Simulation summary

formula  symmetry  system  method  remark  result
LuAgO2  P63/mmc  +3.38% shear strain between [0001] and [1-100]  hybrid DFT (HSE06)  -  calculated smallest direct gap 4.002 eV; energy relative to the unstrained cell 0.660 meV/atom; shear stress 0.385 GPa
GaIn4As2Sb3  I-4m2  +3% uniaxial strain along [100]  vdW-DF2  -  energy relative to the unstrained cell 3.889 meV/atom; uniaxial stress, positive in tension 1.231 GPa
BaCoC2O6  R-3m  -  DFT (r2SCAN)  -  net moment 0.30 μB/atom
Mg2Pb2S3Se  No. 35  -  GAM  -  energy of formation -0.60 eV/atom
titanium nickel silicide (TiNiSi2)  No. 123  -  DFT (r2SCAN)  -  volume 12.6 Å³/atom
HfTi3C2N2  No. 47  -  MACE-MPA-0 (machine-learned potential)  without LO-TO splitting  top optical phonon 717 cm-1
MgVIr4Ga2  P4/mmm  -  BEEF-vdW  -  net moment 0.13 μB/atom
Pb5S2SeTe2  No. 107  at a pressure of 1.5 GPa  hybrid DFT (HSE06)  -  calculated smallest direct gap 0.763 eV